Computed values

With HISS+SOC, we obtain for Ag₄LiI₅ (R3̄m) a mean atomic volume of 28.8 Å³ per atom. With DFT-LDA, we obtain for AgIn₂AsS₂ (I4̄m2) (external pressure of 2 GPa) a softest optical mode frequency at q = 0 (negative if unstable) of 32.02 1/cm. Calculations on ScTiN (P6̄m2) (cell parameters taken from ScZrN) with GGA-PBEsol yield a ρλ along the c-axis of 44.52 10⁻¹⁶ Ω m². Calculations on LiGeP (R3m) with r²SCAN yield a mean atomic volume of 18.9 Å³ per atom.